Computed values

1. amorphous SiO2 with 4.1 OH per nm², band of the O-H stretch of hydrogen-bonded OH bonded to Si (the lower in wavenumber of 2 such; one mode per cell) at the reacting site before the step O-H* + O-Si(nPr)Cl2* → (O)2Si(nPr)Cl* + HCl (earlier: Si(nPr)Cl3 binds at O-H and loses Cl as HCl), 1.5 nm² cell: PBEsol (remark: not checked against measurements; one small patch, and a learned potential made the glass) IR intensity per cell with the field normal to the surface 0.2 km/mol